RPBE//r²SCAN+rVV10 gives initially bare amorphous-phase InGaZnO4 with 12.0 × 10¹⁴ S atoms/cm² incorporated in place of O (1.16 nm² surface cell) (remark: a rebuilt layer, which a real surface needn't reach; one patch of a glass that a learned potential made; the slab may be too thin) a shift of the vacuum level from the unmodified surface (against the potential deep in the slab) of 0.37 eV.